| Formula | Symmetry | Case | Functional | Average N–C bond length over 2 bonds to the defect N [Å] |
|---|---|---|---|---|
| C | Fd-3m | Ge on C's site next to N on C's site, charge -1, Cs symmetry | HSE06 at r2SCAN's lattice | 1.374 |